First-principles data

Task: estimate the HSE06 result for the Zr–Ca complex (ZrY–CaY) in cubic yttrium sesquioxide (in its lowest form at each charge) (remark: the supercell may bias an open shell's anisotropy; not checked against measurements).
Answer: lowest principal value of the elastic dipole (positive if it expands the crystal) (charge -1, Fermi level at the valence band top) -4.3 eV, middle principal value of the elastic dipole (positive if it expands the crystal) (charge -1, Fermi level at the valence band top) -2.7 eV and highest principal value of the elastic dipole (positive if it expands the crystal) (charge -1, Fermi level at the valence band top) 0.2 eV